Calculated properties

We ran HISS on interstitial O near the interface of amorphous Al2O3 on bixbyite In2O3(001) (2.7 Å into the amorphous Al2O3 from interface 2, bonded to 1 Al + 1 In + 1 O at charge +2, bonded to 3 Al at charge -2) (remark: one site in one model; a metastable level in HSE06; the defect moves or rebonds away from this site; not converged with the cell's size; its depth differs with its charge; the same calculation in HSE06 missed its lab check) and found that its -1/-2 thermodynamic transition level with respect to the VBM of bixbyite In2O3 is 3.16 eV.